{"compound": "amorphous HfO2 with 6.7 OH per nm²", "system": "reaction O-H* + HfCp2Cl2 → O-Hf(C5H5)2Cl* + HCl (HfCp2Cl2 = dichlorobis(cyclopentadienyl)hafnium) at a full inhibitor layer of acetylacetone (enol) (bound by Hacac + OH* → C5H7O2* + H2O; 3.3 per nm²), 1.19 nm² cell, gas at 10 Pa", "method": "transition-state theory on rev-vdW-DF2//r2SCAN+rVV10", "remark": "not checked against measurements; from a constrained structure, not a true saddle; one patch of a glass that a learned potential made; with estimated vibrations", "log10 of the rate constant of the reaction from the adsorbed state in s⁻¹ (250 °C)": -21.2}
{"compound": "glassy AlN", "system": "one He atom, at one cell's lowest site, centred 2.28 Å from the nearest atom of the undisturbed glass, closest contact He to Al 2.32 Å", "method": "rev-vdW-DF2 on r2SCAN+rVV10 geometries", "remark": "not checked against measurements; a learned potential made the glass", "solution energy (from the free gas, negative if bound) [eV]": 0.63}
{"compound": "3C-silicon carbide", "system": "B interstitial (Bᵢ), charge +1, no free-carrier scattering, 1e20 defects/cm³", "method": "HSE06 (partly with r2SCAN force constants) + T-matrix and Boltzmann transport", "remark": "the same calculation in r2SCAN missed its lab check on dopants that give free carriers; the defect's scattering is probably a little low; from a small supercell, whose images affect the defect strongly", "mean phonon-defect scattering rate from the force-constant change alone (2 THz) [ns⁻¹]": 0.076, "mean phonon-defect scattering rate from the force-constant change alone (3 THz) [ns⁻¹]": 0.44, "mean phonon-defect scattering rate from the force-constant change alone (4 THz) [ns⁻¹]": 1.7, "mean phonon-defect scattering rate from the force-constant change alone (6 THz) [ns⁻¹]": 19, "mean phonon-defect scattering rate from the force-constant change alone (8 THz) [ns⁻¹]": 100, "mean phonon-defect scattering rate from the force-constant change alone (12 THz) [ns⁻¹]": 94}
{"compound": "SrRh₂Ge₂", "space_group": "No. 139", "system": "r2SCAN structure", "method": "r2SCAN + SOC + Boltzmann transport with a constant mean free path", "remark": "the same calculation in r2SCAN missed its lab check; the mean Hall coefficient's sign depends on the scattering that is assumed", "ordinary weak-field Hall coefficient at 295 K (negative if electron-like) (field along a) [×10⁻¹⁰ m³/C]": 3.05, "ordinary weak-field Hall coefficient at 295 K (negative if electron-like) (field along c) [×10⁻¹⁰ m³/C]": -9.93, "ordinary weak-field Hall coefficient at 295 K (negative if electron-like) (averaged over directions) [×10⁻¹⁰ m³/C]": -1.27}